Computed values

defect complex of Sn_In and F near the interface of amorphous HfO2 on amorphous In2O3, 3.0 Å into the amorphous In2O3 from interface 1; HSE06 (remark: one site in one model; includes a wider rearrangement of the stack; not checked against measurements); F binding energy at fixed charge state q = +2 (free-atom reference, positive = bound): 3.14 eV; binding energy Eb referenced to an isolated F atom, positive for a bound state, for the Fermi level at the valence band maximum of amorphous In2O3: 1.13 eV; binding energy with respect to atomic F (positive = exothermic binding) at EF = EV + Eg/2 of amorphous In2O3: 2.15 eV